First-principles data

Calculations on MgZnGe2O6 (R3, rhombohedral) (on the lattice of MgZnSn2O6) with HSE03 yield a calculated electronic band gap of 3.0 eV.

Calculations on Co6ZnGeC2 (P4/mmm, tetragonal) (-0.8% biaxial strain in the (001) plane) with DFT-LDA yield a calculated electronic band gap of 0.0 eV.

With DFT (PBEsol), we obtain for NbOsO4 (Cmmm) (+2% uniaxial strain along [100]) a calculated electronic band gap of 0.0 eV.

Calculations on WMo3SeTe7 (P3m1) (+0.75% biaxial strain in the (0001) plane) with PBE0@PBE yield a calculated electronic band gap of 1.6 eV.